We ran LDA on Mo2RuNi in P4/mmm and found that its density of states within about 0.2 eV of the Fermi level is 0.632 states/eV per atom and its mean Fermi velocity is 5.051 10⁵ m/s.